r²SCAN gives CuIn₅S₄Se₄ [P4̄2m] a V/N of 26.4 Å³/atom.
AM05 predicts that AgCNi₂Ru [P4/mmm] (cell parameters taken from MgRuNi₂C) has a computed band gap of 0.00 eV.
r²SCAN predicts that AlMg₂ [C2/c] has a formation energy per atom of 0.03 eV atom⁻¹.
GGA-PBEsol gives NiRu₂Ti [I4̄m2] a density of states within about 0.2 eV of the Fermi energy of 0.983 states/eV per atom and a mean magnitude of the group velocity on the Fermi surface of 3.269 10⁵ m/s.
GGA-PBEsol gives PbTe [P6₃mc] (cell parameters taken from HgTe) a lowest zone-center optical phonon frequency (negative if imaginary) of -44.39 1/cm.
AM05 predicts that Mg₂PbTe₄Zn [Pmm2] has a formation energy per atom of -0.52 eV atom⁻¹.
PET-MAD-S 1.6 (machine-learned potential) gives BiCd₂PRb₂ [P4mm] a formation energy per atom of -0.43 eV atom⁻¹.
PET-OMat-S (machine-learned potential) predicts that PdNi3Si2 [P-6m2] has a formation energy per atom of -0.41 eV atom⁻¹.
rev-vdW-DF2 gives Ag7Ga [Fmmm] (remark: doubtful: it includes the strain energy of another functional's geometry) a formation energy per atom of -0.01 eV atom⁻¹.
GGA-PBEsol predicts that Li₃S₃TeV [R3m] has a crystallographic density D_x of 2.275 g/cm3, a ⟨d_NN⟩ of 2.285 angstrom, a unit-cell edge length a of 8.777 angstrom and a ⟨d⟩ from the Li site to its 6 NNs of 2.678 angstrom.
GGA-PBEsol gives AsCrSe [Pca2₁] (spin spiral with a rotation angle of 90°) a ⟨d_NN⟩ of 2.473 angstrom.
vdW-DF2 gives IrIn2BiO8 [Cmmm] (-1.6% biaxial strain in the (001) plane) a density of states within about 0.4 eV of the Fermi energy of 0.260 states/eV per atom, a spin polarisation near the Fermi level of 17.63 % and a largest local spin magnetic moment μ_spin of 0.804 μB.